First-principles data

* ordered Sn0.5Ge0.5 [P21/m, no. 11]: PBE+D3 density of states N(E) averaged over approximately EF ± 0.4 eV 0.109 states/eV per atom
* CoNi3Si8 [P4/mmm, no. 123], neutral vacant Co site, 48-atom cell: LDA density of states N(E) averaged over approximately EF ± 0.4 eV 0.256 states/eV per atom
* ScTaC2 [R-3m], neutral C interstitial, 28-atom cell: PW91 density of states N(E) averaged over approximately EF ± 0.4 eV 0.199 states/eV per atom
* CuNiRh4S8 [F-43m, no. 216]: PBE (remark: doubtful: the average over energy may be far from the value at the Fermi level itself, and can even change the other way) density of states N(E) averaged over approximately EF ± 0.4 eV 0.607 states/eV per atom
* ordered Hf0.25Ti0.75N [R-3m, no. 166], neutral vacant Ti site (site 1 of 2), 32-atom cell: r2SCAN density of states N(E) averaged over approximately EF ± 0.4 eV 0.335 states/eV per atom
* FeCoNi [P3m1, no. 156]: PBE density of states N(E) averaged over approximately EF ± 0.4 eV 1.192 states/eV per atom, degree of spin polarisation around EF -58.99 %, largest on-site spin moment 2.539 Bohr magnetons
* CaMgGe2Si2 [R3m, no. 160], Sn substitutional on Ge (site 2 of 2), 1 in 8: r2SCAN density of states N(E) averaged over approximately EF ± 0.4 eV 0.177 states/eV per atom
* Pd [Fm-3m], neutral Pd vacancy, 27-atom cell: PBE (remark: doubtful) density of states N(E) averaged over approximately EF ± 0.4 eV 1.631 states/eV per atom
* D023 ZrAl3 [I4/mmm], Ta substituting for Zr, 25% Ta: LDA density of states N(E) averaged over approximately EF ± 0.4 eV 0.280 states/eV per atom
* NbTiO4 [P4/mmm]: PBEsol (remark: doubtful) density of states N(E) averaged over approximately EF ± 0.4 eV 0.570 states/eV per atom, degree of spin polarisation around EF 76.93 %
* Ti2WGe6 [C222, no. 21]: PBEsol+SOC density of states N(E) averaged over approximately EF ± 0.4 eV 0.350 states/eV per atom
* Ni8Ag2Cu2SnSb3 [I4/mmm, no. 139]: PBE density of states N(E) averaged over approximately EF ± 0.4 eV 0.542 states/eV per atom